DFT-r2SCAN run on CaFeMo2O8 (I-4, no. 82) finished: net magnetization = 0.00 μ_B/atom
r²SCAN+U run on bismuth chromite (Pna21, no. 33) finished: net magnetization = 0.00 μ_B/atom; vs expt.: BiCrO3 (C2/c): saturation moment per atom = 0.01 μB (in a saturating field, approximate weak net moment of antiferromagnet, below 120 K)
DFT-r2SCAN run on Ca4Cu3ThO12 (Im-3, no. 204) finished: net magnetization = 0.00 μ_B/atom
DFT-r2SCAN run on Sr2NbHO3 (Immm, no. 71) finished: net magnetization = 0.00 μ_B/atom
r²SCAN+U run on K4Mn3F11 (Pm) finished: net magnetization = 0.22 μ_B/atom
DFT-PBEsol run on TlMo3Se3 (P63/m, no. 176) finished: net magnetization = 0.00 μ_B/atom
r²SCAN+rVV10 run on As2OS2 (Cm, no. 8) finished: net magnetization = 0.00 μ_B/atom
r²SCAN+rVV10 run on eriochalcite (CuCl2·2H2O) finished: net magnetization = 0.00 μ_B/atom
DFT-HSE06 run on LuMgO2F (P63/mmc) finished: net magnetization = 0.00 μ_B/atom
HSEsol run on SiPN (Pm, no. 6) finished: net magnetization = 0.00 μ_B/atom
DFT-PBE run on Mg2Ir6B (Fm-3m, no. 225) finished: net magnetization = 0.00 μ_B/atom
DFT-r2SCAN run on K3Ni2Cl2F5 (I4/mmm, no. 139) finished: net magnetization = 0.00 μ_B/atom
r²SCAN+rVV10 run on FrYS2 (R-3m) finished: net magnetization = 0.00 μ_B/atom
DFT-r2SCAN run on dibarium silicide (Pnma, no. 62) finished: net magnetization = 0.00 μ_B/atom
DFT-r2SCAN run on LiIr3 (P63/mmc, no. 194) finished: net magnetization = 0.00 μ_B/atom
r²SCAN+rVV10 run on U2O2Cl5 (Cmmm, no. 65) finished: net magnetization = 0.00 μ_B/atom
DFT-r2SCAN run on disodium hexachloropalladate (R-3, no. 148) finished: net magnetization = 0.00 μ_B/atom
DFT-r2SCAN run on Sr2Ir2CuSi3 (Amm2, no. 38) finished: net magnetization = 0.00 μ_B/atom
r²SCAN+U run on CsFe2AuO5 (Pmma, no. 51) finished: net magnetization = 0.00 μ_B/atom
DFT-r2SCAN run on lithium tetrahydridoborate (P31c, no. 159) finished: net magnetization = 0.00 μ_B/atom
HSEsol run on B8 baria finished: net magnetization = 0.00 μ_B/atom
r²SCAN+rVV10 run on Ca4Ni3C18 (P-3m1, no. 164) (remark: the magnetic order is undecided) finished: net magnetization = 0.03 μ_B/atom
DFT-r2SCAN run on Na2PbO3 (C2/c) finished: net magnetization = 0.00 μ_B/atom
DFT-PBE run on Nd3B2N4 (Immm, no. 71) (remark: 4f moments left out) finished: net magnetization = 0.00 μ_B/atom
DFT-PBE run on lithium hexaboride (F-43m, no. 216) finished: net magnetization = 0.00 μ_B/atom
r²SCAN+U run on LiMgZnVO4 (P41, no. 76) (remark: the magnetic order is undecided) finished: net magnetization = 0.25 μ_B/atom
DFT-r2SCAN run on Pt3Si (Pm-3m, no. 221) finished: net magnetization = 0.00 μ_B/atom
DFT-PBE run on MoPtSi (P-62m, no. 189) finished: net magnetization = 0.00 μ_B/atom
r²SCAN+U run on Fe4O5(OH)3 (Pm, no. 6) (remark: the magnetic order is undecided) finished: net magnetization = 0.00 μ_B/atom
DFT-r2SCAN run on BeB11C3 (Cm, no. 8) finished: net magnetization = 0.00 μ_B/atom
r²SCAN+U run on BaCo2(PO4)2·H2O (C2, no. 5) finished: net magnetization = 0.00 μ_B/atom
r²SCAN+rVV10 run on LaRuI (P-3m1, no. 164) finished: net magnetization = 0.15 μ_B/atom